{"compound": "Si vacancy near the interface of SiO2 on 4H-SiC(11-20)", "system": "4-fold C-coordinated site in 4H-SiC, 2.2 Å away from interface 2", "method": "HISS", "remark": "one site in one model; shallow levels aren't counted; the defect moves or rebonds away from this site; includes a wider rearrangement of the stack", "stable charge with the Fermi level at the VBM of 4H-SiC [e]": 2, "stable charge with the Fermi level at the CBM of 4H-SiC [e]": -1}